Compound & Space group & System & Theory & Remark & Result \\
\hline
bare monoclinic-phase HfO$_{2}$ ($\bar{1}$11) substrate & - & surface Hf atom (bonded to 6 O, and to Cl of the adsorbate; 0.8 Å below the adsorbate-free surface's top heavy atom; one of 4 alike) beside reacted NbCl5 (split into Cl4Nb (on Hf and O) and Cl (on Hf)), at a coverage of 0.76/nm² & r2SCAN ΔSCF on r2SCAN+rVV10 geometries & its lab check passed, but had no case like this; other products may be lower; less sure for a transition metal in a compound & Hf 4f7/2 core-level shift with respect to the substrate line 0.04 eV; Hf 4f7/2 CLS in the initial-state approximation, relative to the substrate peak 0.02 eV; final-state (screening) contribution to the Hf 4f7/2 binding energy shift from the substrate line 0.02 eV \\
amorphous In-Ga-Zn-O (In:Ga:Zn = 2:1:2) & - & O atom (bonded to 2 In, 1 Ga and 1 Zn; 2.82 Å from the defect) at an O vacancy (charge +2; the missing O was bonded to 2 In, 1 Ga and 1 Zn; nearest metals Ga at 1.6 Å, Zn at 2.1 Å, In at 2.6 Å, In at 2.8 Å and Zn at 3.4 Å) & LAK on r2SCAN geometries & such values missed their lab check; a learned potential made the glass & ¹⁷O quadrupolar coupling constant C_Q -2.53 MHz \\
first transition structure for hydrolytic scission of the Si-O bond of Si(OH)$_{2}$F-OSi(OH)$_{3}$, a molecular model of SiO$_{2}$, in water & - & 4 further explicit waters, in pure water, associative path; at this point: Si-O forms & ωB97M-V/SMD//B3LYP-D4 & - & Si(central)–O(leaving) Wiberg index 0.71; IAO net charge q(Si) of the central atom 1.97 e; q$_{IAO}$(leaving O) -1.02 e; Wiberg index for the partially formed Si-O bond 0.22 \\
a 6-atom Zn cluster on bare θ-TaN(0001), ending in Ta & - & unreacted with the surface & GGA-PBEsol & the same calculation in r2SCAN+rVV10 missed its lab check; a larger cell may hold a lower, longer shape & E(heaped or upright) − E(flat-lying) 0.44 eV \\
cleavage reaction N$_{2}$H$_{4}$(a) → 2 NH$_{2}$(a) on the C$_{6}$H$_{6}$-covered Mo(110) facet (1.1 C$_{6}$H$_{6}$ per square nanometre) & - & in-plane cell area 1.75 nm² & harmonic transition-state theory on RPBE//rev-vdW-DF2 & - & log10 of the forward rate coefficient in s⁻¹ at 200 °C 10.3; log10 of the forward rate coefficient in s⁻¹ at 300 °C 10.9; log10 of the forward rate coefficient in s⁻¹ at 400 °C 11.3; log10 of the reverse rate coefficient in s⁻¹ per surface site at 300 °C, for unit coverages of the reacting species -13.6 \\
gaseous AlO2 & - & name: aluminium dioxide & binary-encounter-Bethe (BEB) theory on G0W0 levels//ωB97X-D3(BJ) & not checked against measurements & total ionisation cross section σ$_{ion}$ for 12 eV electrons 0.276 Å²; total ionisation cross section σ$_{ion}$ for 15 eV electrons 1.03 Å²; total ionisation cross section σ$_{ion}$ for 20 eV electrons 2.39 Å²; total ionisation cross section σ$_{ion}$ for 30 eV electrons 4.21 Å²; total ionisation cross section σ$_{ion}$ for 50 eV electrons 5.82 Å²; total ionisation cross section σ$_{ion}$ for 70 eV electrons 6.25 Å² \\
added La atom in a-In$_{2}$O$_{3}$ & - & q = +3 e, averaged over the simulation cells & HSE06 on r2SCAN geometries & not checked against measurements; a learned potential made the glass; a lower path may be missing & activation barrier for moving 10 Å from the ground-state site 3.92 eV \\
low quartz (silicon(IV) oxide) & - & pair made of sodium at an interstitial site and aluminum substituting for silicon, charge +1, spin 1/2, about C1 symmetry, nucleus: Si with 4 O at 1.60 to 1.62 Å, 3.57 Å from the atom with the most spin & DD-PBE0 on HSE06 geometries & HSE06, which gave the structure, may spread the hole too far; the isotropic part lacks core polarization & isotropic hyperfine constant a(²⁹Si) 7.80 MHz; ²⁹Si dipolar hyperfine coupling T (A∥ = a$_{iso}$ + 2T) -0.29 MHz \\
amorphous In-Ga-O with In:Ga = 1:5 & - & O atom (neighbours Ga at 1.82 Å (which has 4 O), Ga at 1.90 Å (4 O), In at 2.14 Å (5 O)), melt-quench model no. 8, without defects, 1 eV smearing, energy calibration from the experimental ZnO peak position & LAK with a full core hole on r2SCAN geometries & such values missed their lab check; a learned potential made the glass & onset energy of the oxygen K-edge NEXAFS spectrum at the 0.25 Mb level 532.33 eV; O K-edge XAS intensity-weighted average energy (IWAE, 528–548 eV) 538.75 eV; 1st peak energy in O K-XANES (of 4 peaks) 534.4 eV; hν at the 2nd of 4 O K-edge absorption maxima 538.0 eV; energy of the 3rd of 4 peaks in the O K-edge XAS spectrum 541.4 eV; O K-edge NEXAFS peak position (4th of 4) 547.1 eV \\
amorphous phase of GeS$_{2}$ & - & reaction S-S + H2O → S-OH + H-S of one molecule with one S-S bond, at one 2.02 Å bond picked as typical, with the attacked S bonded to 1 S and 1 Ge, and the leaving S to 1 S and 1 Ge at an angle of 105° to the bond, with the molecule beside it, before it reacts & r2SCAN+rVV10 & a learned potential made the glass & Bader charge on S at the site of attack -0.29 e; Bader charge on the leaving S atom -0.30 e; QTAIM charge of the molecule's O atom -1.24 e; Bader charge of the transferred hydrogen 0.61 e \\
(100) surface of silicon, initially bare with p(2×2) buckled dimers, after addition of 10.2 chlorine atoms per square nanometer & - & one impact of a neutral 25 eV H atom, impinging along the normal, aimed 0.1 Å from the highest Si, with the line 1.85 Å from an Cl atom 1.0 Å over the top and 0.10 Å from an Si atom in the top level, surface at 0 K, depths below the host's highest atom (above it negative) & r2SCAN molecular dynamics & the pseudopotentials make the closest collision's repulsion too low; one trajectory, not a mean & instantaneous projectile kinetic energy (t = 0.1 fs) 25.03 eV; instantaneous projectile kinetic energy (t = 1 fs) 24.96 eV; instantaneous projectile kinetic energy (t = 2 fs) 24.63 eV; instantaneous projectile kinetic energy (t = 2.9 fs) 23.90 eV; instantaneous projectile kinetic energy (t = 3.9 fs) 14.45 eV; instantaneous projectile kinetic energy (t = 4.6 fs) 0.87 eV \\
m-zirconium(IV) oxide & - & pair made of an oxygen vacancy and lanthanum substituting for zirconium, charge 0, spin 1/2, on the O site with 3 Zr at a mean 2.09 Å, about C1 symmetry, nucleus: Zr with 7 O at 2.04 to 2.29 Å, 3.46 Å from the atom with the most spin & HSE & - & net spin within the atom's Voronoi cell 0.005 electrons; s-orbital spin population in the atom's PAW sphere 0.002 electrons; atomic d spin population ρ$_{d}$ (PAW sphere) 0.003 electrons \\
breaking of the Ta-O bond in a cluster model of Ta$_{2}$O$_{5}$, TaO(OH)$_{2}$-OTaO(OH)$_{2}$, on reaction with OH⁻ in the aqueous phase & - & microsolvated by 6 additional H2O, c(etchant) = 1 mol/L, bond hydrolysis & ωB97M-V/C-PCM//B3LYP-D4 & this method missed its lab check; includes the metal's uptake of water; the metal may hold too few waters; forms with a further bridge, which can be much lower, were left out & G$_{rel}$ of the reactant complex (RC) at 25 °C, with the infinitely separated reactants set to zero -216.0 kJ/mol; ΔG‡ (Ta–O cleavage, 25 °C, vs. separated reactants) -146.4 kJ/mol; ΔG$_{PC}$ relative to isolated reactants (T = 25 °C) -169.9 kJ/mol \\
InGaZnO$_{4}$ (amorphous, surface OH: 6.9 nm⁻²) & - & band of the Al-O stretch of OH bonded to Al (mixed with the Al-O stretch of O bonded to Al, Ga and Zn; the higher in wavenumber of 2 such; one mode per cell) at the reacting site after the step O-AlMe(OiPr)* + H2O → O-Al(OH)(OiPr)* + CH4 (earlier: AlMe2(OiPr) monomer binds at O-H and loses Me as CH4), in-plane cell area of 1.2 nm² & GGA-PBEsol & not checked against measurements; one small patch, and a learned potential made the glass; the product may have lower forms; rough, from few k-points & IR intensity per cell summed over both in-plane directions 37 km/mol \\
cubic AlAs (aluminium arsenide) & F$\bar{4}$3m & C_As at the Al core of the 90° Shockley partial dislocation, Burgers vector 1/6⟨112⟩, line along ⟨110⟩, glide plane (111), core structure: glide set, with the double-period reconstruction, one defect per 16.1 Å of line & r²SCAN & this method missed its lab check in Si; includes the potential of a charged line, which depends on the cell & dislocation binding energy with the Fermi level at the middle of the band gap, positive if attractive, defect charge -1 in the bulk and +1 at the dislocation core 0.60 eV; binding energy to the dislocation in charge state -1 (positive = attractive) 0.06 eV \\
amorphous In-Ga-Zn-O (In:Ga:Zn = 4:1:1) & - & O atom (bonded to 2 In, 1 Ga and 1 Zn; 3.07 Å from the defect) at an O vacancy (charge +2; the missing O was bonded to 3 In; nearest metals In at 2.3 Å, In at 2.4 Å, In at 2.8 Å, In at 3.6 Å and In at 3.6 Å) & HSE06 on r2SCAN geometries & such values missed their lab check; a learned potential made the glass; includes a lasting rearrangement of the glass & ¹⁷O quadrupolar coupling constant C_Q -3.76 MHz \\
gas-phase reaction MoOCl4 + Si(OOH)(OSiH3)3 → Mo(OOSi(OSiH3)3)(OH)Cl4 & - & second reactant: a molecular model of a hydroperoxide; surface modeled: silica & PW6B95-D3(BJ)//ωB97X-D3(BJ) & not checked against measurements; the new group bends back onto the metal, which a surface may not allow & enthalpy change from reactants to products at 298 K 17.4 kJ/mol \\
amorphous In-Ga oxide (In:Ga = 2:1) & - & In atom (with a share of the trapped electrons; neighbours O at 2.16, 2.21, 2.39 and 2.52 Å; nearest metal In at 3.09 Å; 2.83 Å from the defect) at interstitial H (charge -1; as a hydroxyl; nearest metals In at 2.5 Å, Ga at 2.7 Å, In at 2.8 Å, In at 2.8 Å and Ga at 2.9 Å) & r2SCAN ΔSCF & not checked against measurements; a learned potential made the glass; it may ionize in a larger cell; metals trap two of the electrons, and in HSE06 such forms are almost never as stable as charge +1; includes a lasting rearrangement of the glass; without the cell's charged background, about 0.2 eV higher per unit of positive charge & In 3d chemical shift in binding energy, referenced to the average of all In sites in the defect-free film -0.55 eV \\
polar orthorhombic (Pca21) ZrO2 with S on 1.56% of the anion sites & - & stress-free, Zr32O63S cell, uniform polarization reversal with oxygen crossing the cation planes, through Pbcm & GGA-PBEsol & not checked against measurements & energy barrier to polarisation reversal, ΔE$_{b}$ 117.9 meV per formula unit; energy of the switched state referenced to the as-built state, dopants staying on the same sites 0.1 meV per formula unit; spontaneous polarization P$_{s}$ (half the switched charge along c) 63.0 μC/cm2 \\
bare beta-Si$_{3}$N$_{4}$ (0001) & - & band of the symmetric C-H stretch of CH3 bonded to Si (one mode per cell) at the reacting site after the step SiMe3(NMe2) → SiMe3* + NMe2*, in-plane cell area of 1.5 nm² & r2SCAN+rVV10 & the product may have lower forms & average length of the stretching bonds 1.095 Å; Cartesian harmonic force constant k coupling the two atoms along their bond 29.9 eV/Å² \\
Si–O bond-breaking reaction of the HF$_{2}$⁻ anion with the silylated oxide or low-κ film model cluster SiH(CH$_{3}$)$_{2}$-OSiH$_{3}$ in water & - & associative attack at 1 molar etchant, with 3 more water molecules included explicitly & LC-ωPBE-D3(BJ)/SMD//B3LYP-D4 & this method missed its lab check; the change with temperature is unreliable & per-bond log10 TST rate (rate in s⁻¹) for 1 M etchant at T = 80 °C -0.6 \\
cubic PtAl$_{2}$ (platinum dialuminide) & Fm$\bar{3}$m & fluorite structure, [100] tension at a constant hydrostatic pressure of 4 GPa, other stress components relaxed, stress and strain relative to the hydrostatic state & GGA-PBEsol & past the first instability in r2SCAN & true tensile stress at 10% strain 7.88 GPa; true tensile stress at 12.5% strain 9.53 GPa; true tensile stress at 15% strain 11.6 GPa; true tensile stress at 17.5% strain 13.5 GPa; true tensile stress at 20% strain 15.9 GPa; true tensile stress at 22.5% strain 18.5 GPa \\
amorphous In-Zn-O with In:Zn = 2:1 & - & In atom (bonded to 5 O; 3.07 Å from the defect) at interstitial H (charge -1; as H on metal; nearest metals Zn at 1.6 Å, Zn at 1.8 Å, Zn at 2.9 Å, In at 2.9 Å and In at 3.1 Å) & HSE06 on r2SCAN geometries & such values missed their lab check, which had only other elements; a learned potential made the glass; usually not the lowest form at this charge & C_Q (e²qQ/h) of ¹¹⁵In -252 MHz \\
4H-SiC & P63mc & S on C's site next to interstitial C, on the hexagonal site of C, net spin 0 μB at charge 0 and 1 μB at charge -1 & r2SCAN + one-dimensional multiphonon theory with HSE06 coupling & it has rearranged away from the named sites; such values missed their lab check badly, and real capture can be far faster & electron-capture cross section of the 0 charge state at 300 K, direct multiphonon process 2.9e-15 cm² \\
Ga$_{2}$O$_{3}$ (amorphous) & - & Ga atom (bonded to 4 O; 3.34 Å from the defect) at an O vacancy (charge +2; the missing O was bonded to 3 Ga; nearest metals Ga at 1.7 Å, Ga at 2.0 Å, Ga at 2.8 Å, Ga at 3.3 Å and Ga at 3.3 Å) & r²SCAN & such values missed their lab check; a learned potential made the glass; includes a lasting rearrangement of the glass; the sign means little, as η is near 1 & ⁷¹Ga QCC (C_Q) 19.5 MHz; η (EFG) 0.94 \\
InMe3 adsorbed on bare zinc-blende ZnS(110) & - & coverage 0.82 per nm², intact & r2SCAN+rVV10 & - & net charge of the adsorbed species by Bader partitioning 0.01 e; vacuum level shift ΔE$_{vac}$ due to adsorption -0.29 eV \\
a regular As-As bond with added 2 F near the interface of Al2O3 on As-terminated In0.5Ga0.5As(001) & - & 1.2 Å into the In0.5Ga0.5As from interface 1, the upper As-terminated (001) face of In0.5Ga0.5As against Al2O3 & HISS & one site in one model; a metastable level in HSE06; the passivant doesn't stay bonded at the defect; the defect moves or rebonds away from this site; includes a wider rearrangement of the stack; the same calculation in HSE06 missed its lab check & thermodynamic charge-state transition energy (-1/-2) from the valence band top of In$_{0.5}$Ga$_{0.5}$As 0.52 eV \\
hexagonal boron nitride & - & pair made of a boron vacancy and nitrogen on the boron site, at the measured lattice, charge +1, spin 1, about C2v symmetry, nucleus: B with 3 N at 1.47 to 1.48 Å, 2.46 Å from the atom with the most spin & DD-PBE0 on HSE06 geometries & - & a$_{iso}$(¹¹B) -0.80 MHz; dipolar hyperfine coupling T of ¹¹B (A∥ = a$_{iso}$ + 2T) 1.47 MHz; boron-11 quadrupole coupling constant (QCC) 3.24 MHz; net spin within the atom's Voronoi cell 0.060 electrons \\
gaseous SnMe(OMe) & - & name: methoxo(methyl)tin & G0W0@ωB97X-D3(BJ)//ωB97X-D3(BJ) & not checked against measurements & BE of occupied level 8 (levels counted from the highest, degeneracies grouped) 16.1 eV; BE of occupied level 9 (levels counted from the highest, degeneracies grouped) 21.6 eV; BE of occupied level 10 (levels counted from the highest, degeneracies grouped) 22.0 eV; BE of occupied level 11 (levels counted from the highest, degeneracies grouped) 29.7 eV \\
bare Ru(0001) slab & - & C atom (in C9H15Pt; bonded to H, 2 C and Pt, and to Ru of the surface; C-C 1.46 to 1.48 Å, C-Pt 2.42 Å, C-surface Ru 2.24 Å; one of 2 alike) of the adsorbed product of the step Pt(MeCp)Me3 → C9H15Pt* + H* (Pt(MeCp)Me3 dissociates at a C-H bond of the ring's methyl), at a coverage of 0.99/nm² & r2SCAN ΔSCF on r2SCAN+rVV10 geometries & not checked against measurements; the product may have lower forms & core-level C 1s binding-energy shift (relative to C bonded to H, 2 C and Pt in gaseous Pt(MeCp)Me3, C-C 1.43 Å, C-Pt 2.33 Å, after adding the adsorbate-free surface's work function) -0.30 eV; initial-state part of the C 1s shift (relative to C bonded to H, 2 C and Pt in gaseous Pt(MeCp)Me3, C-C 1.43 Å, C-Pt 2.33 Å, after adding the adsorbate-free surface's work function) 1.93 eV; final-state (screening) part of the C 1s shift (relative to C bonded to H, 2 C and Pt in gaseous Pt(MeCp)Me3, C-C 1.43 Å, C-Pt 2.33 Å, after adding the adsorbate-free surface's work function) -2.23 eV \\
HfZrO4 & Pc & La on Zr's site next to W on Hf's site, polar orthorhombic phase, Hf and Zr in alternate (001) planes, charge -1, spin 1, about C1 symmetry, nucleus: O with 1 W at 2.06 Å, 2 Zr at 2.14 to 2.25 Å and 1 Hf at 2.26 Å, 2.06 Å from the atom with the most spin & DD-PBE0 on HSE06 geometries & - & Fermi contact hyperfine coupling a$_{iso}$ of ¹⁷O 0.29 MHz; A$_{dip}$(¹⁷O) (A∥ = A$_{iso}$ + 2A_dip) 2.84 MHz; ¹⁷O quadrupole coupling constant -2.66 MHz; net spin within the atom's Voronoi cell 0.070 electrons \\
clean GaAs(110) slab & - & band of the symmetric Si-C stretch of CH3 bonded to Si (one mode per cell) at the reacting site after the step SiMe3(NMe2) → SiMe3* + NMe2*, in-plane cell area of 1.4 nm² & GGA-PBEsol & not checked against measurements; the product may have lower forms; rough, from few k-points & IR intensity per cell summed over both in-plane directions 27 km/mol \\